Simulation summary

With r2SCAN+rVV10, we obtain for SnSc4Te7 in No. 164 (remark: without LO-TO splitting) a highest-frequency Γ mode without LO–TO splitting of 248 cm-1.

With HSE, we obtain for NaLiTa2S4 in No. 164 (-0.5% biaxial strain in the (0001) plane) (remark: without LO-TO splitting) a highest-frequency Γ mode without LO–TO splitting of 436 cm-1.

Calculations on Re6AlGe in Pm-3 with GGA-PBEsol yield a minimum optical phonon frequency ω_min at the Γ point (imaginary modes negative) of 37.18 cm-1.

With DFT-LDA, we obtain for Mg2Cd3Se5 in R-3m (+1.8% shear strain between [1-100] and [11-20]) (remark: doubtful: the gap is so narrow that the bands may be crossed or inverted) a calculated VBM–CBM gap of 0.05 eV.